DFT results

K7S6U [No. 146] by HSE06 → computed E_gap 2.60 eV
Br6Fr2RbTl [No. 225] by HSE06 → computed E_gap 2.75 eV
C2H7N5O4 [No. 14] by HSE06 → computed E_gap 3.54 eV
4H-zinc sulfide [No. 186] by HSE06 → computed E_gap 3.41 eV; vs measured: band gap = 3.85 eV (4H)
boron sulfide [No. 14] by HSE06 → computed E_gap 2.87 eV; vs measured: B2S3 (phase not stated): band gap = 3.7 eV
Cl8Cs3MnNa3 [No. 166] by r2SCAN+U+rVV10 → computed E_gap 4.11 eV
K2UNpS4 [P2/m] by HSE06 → computed E_gap 0.68 eV
Ag8SSe2 [No. 8] by HSE06 → computed E_gap 0.48 eV
AuInZr [No. 186] by HSE06 → computed E_gap 0.00 eV
C15H12AgN3O3S [No. 2] by r2SCAN+rVV10 → computed E_gap 2.32 eV
Ag5AuTe6 [No. 2] by r2SCAN+rVV10 → computed E_gap 0.00 eV
C4H10N2 [No. 14] by HSE06 → computed E_gap 6.16 eV
Au3Bi4Gd3 [No. 220] by HSE06 → computed E_gap 0.71 eV
NaS4TlW [No. 11] by HSE06 → computed E_gap 2.61 eV
C16H8MnN10O4 [No. 14] by r2SCAN+rVV10 → computed E_gap 1.23 eV
Ba6Bi2PSb [No. 14] by HSE06 → computed E_gap 1.14 eV
NbO6OsRb [No. 8] by HSE06 → computed E_gap 1.26 eV
Cs3Se6TbTm2 [No. 12] by HSE06 (remark: 4f levels left out) → computed E_gap 2.57 eV
ZrS [I41md] by HSE06 → computed E_gap 0.34 eV; vs measured: ZrS (NaCl type, Fm-3m): band gap = 0 eV (a metal, no gap)
Co2IrNb [No. 40] by r²SCAN → computed E_gap 0.00 eV
HgAsP [R3m] by GW (G0W0@r2SCAN) → computed E_gap 0.99 eV
ORaSZn [No. 63] by HSE06 → computed E_gap 3.30 eV
Ge2SnY4 [No. 122] by HSE06 → computed E_gap 0.00 eV
AuHgS2Tl [No. 13] by HSE06 → computed E_gap 0.97 eV
Ce2O2Sn [No. 139] by HSE06 → computed E_gap 0.00 eV
ScZn11Ga [C2/m] by r²SCAN → computed E_gap 0.00 eV
InPuOTe2 [P4/nmm] by HSE06 → computed E_gap 0.00 eV
F6GaPbRb [No. 149] by HSE06 → computed E_gap 5.76 eV
Br5CsCuTl2 [No. 140] by HSE06 → computed E_gap 0.63 eV
Na6Co(SO4)4·4H2O [No. 2] by HSE06 → computed E_gap 5.11 eV
Mg2RhO2(BO3) [Pbam] by HSE06 → computed E_gap 3.54 eV
C22H15NOS [No. 2] by HSE06 → computed E_gap 2.64 eV